{"compound": "Ca2Ta2O7", "space_group": "Fd-3m", "system": "(331) surface", "method": "r2SCAN+rVV10", "remark": "may be polar", "surface energy [J/m2]": 1.8}
{"compound": "MoPb₁₂KS₁₄", "space_group": "R3̄, no. 148", "method": "r²SCAN", "remark": "the magnetic order is undecided", "net moment [μB/atom]": 0.1}
{"compound": "CaMnGeO4", "space_group": "Pnma", "method": "r2SCAN+U", "calculated least direct gap [eV]": 2.46}
{"compound": "Sn₄Ba₅O₁₃", "space_group": "P4/mmm, no. 123", "method": "r²SCAN", "density [g/cm³]": 6.97, "energy above competing phases [meV/atom]": 1, "cohesive energy [eV/atom]": 5.25}